With r2SCAN, we obtain for hexagonal InSrZn (P6₃/mmc, No. 194) a ρλ along the worst axis of 21.1 ×10⁻¹⁶ Ω m².
With r2SCAN, we obtain for monoclinic BaHKO₄Si (P2₁, No. 4) an effective mass of electrons of 0.49 m₀.
With r2SCAN, we obtain for orthorhombic BaIn₂Pd₅ (Immm, No. 71) an E_f of -0.52 eV/atom.
With r2SCAN, we obtain for Cu4ZnIn (F-43m) an average Bader volume per Cu atom of 12.8 Å³, an average Bader volume per Zn atom of 13.7 Å³ and an average Bader volume per In atom of 17.2 Å³.
Calculations on monoclinic C₅H₁₀CuO₆ (P2₁, No. 4) with r2SCAN+rVV10 yield a net magnetization of 0.05 μB per atom.
Calculations on triclinic ClSe₄Tc₃ (P1̄, No. 2) with r2SCAN+rVV10 yield a volume of 21.9 A^3/atom.
Calculations on hexagonal molybdenum(IV) telluride (P6̄m2, No. 187) with r2SCAN+rVV10 shifted to the HSE06 gap yield a computed optical absorption onset relative to E_g of 0.06 eV, a photon energy at which the direct absorption coefficient reaches 10 μm⁻¹ of 1.56 eV and a limiting efficiency of a 0.5-micrometre-thick solar cell based on the direct absorption spectrum of 30.5 %.
Calculations on Cr2CN (Pmm2) with r2SCAN (remark: metallic, and in good metals electrons carry most of the heat) yield a bulk-to-shear modulus ratio of 1.22, a longitudinal wave velocity of 10.2 km s⁻¹, a shear-wave speed c_s of 6.39 km s⁻¹, a v_m of 7.03 km s⁻¹, a Θ_D of 1044 K and a minimum lattice contribution to the thermal conductivity of 3.2 W m⁻¹ K⁻¹.
Calculations on monoclinic gallium sesquiselenide with r2SCAN yield an energy spacing of the two uppermost valence bands of 0.15 eV.
With r2SCAN+rVV10, we obtain for monoclinic C₈H₁₂CuN₄O₆V₂ (P2₁/c, No. 14) an effective mass of electrons of 15.00 m₀.
With r2SCAN+rVV10, we obtain for monoclinic AuCl₂F₂Tl (C2/c, No. 15) a m_e* at 12° from the (100) plane normal of 1.9 m₀, a m_e*[010] of 2.4 m₀ and an electron effective mass at 12° from the c axis of 9.6 m₀.
With HSE06, we obtain for triclinic C₂H₄LiNaO₅ (P1̄, No. 2) a computed minimum direct energy gap of 6.58 eV and a computed band gap in the presence of spin-orbit coupling of 6.53 eV.
Calculations on tetragonal CsH₂KPd (I4mm, No. 107) with r2SCAN shifted to the HSE06 gap yield a computed optical absorption onset relative to E_g of 0.28 eV, a photon energy at which the direct absorption coefficient reaches 10 μm⁻¹ of 2.13 eV and a limiting efficiency of a 0.5-micrometre-thick solar cell based on the direct absorption spectrum of 18.4 %.
With r2SCAN, we obtain for orthorhombic B₂MoSc (Pmc2₁, No. 26) a volume of 11.5 A^3/atom.
With r2SCAN, we obtain for tetragonal Ag₃Zr₄ (I4/mmm, No. 139) a real part ε_1 of the complex permittivity for 633 nm light of 1.3 and an imaginary part of the dielectric function at 633 nm of 24.
With r2SCAN, we obtain for orthorhombic B₂LaRu₂ (Fddd, No. 70) an electronic DOS at the Fermi energy of 0.38 per eV per atom.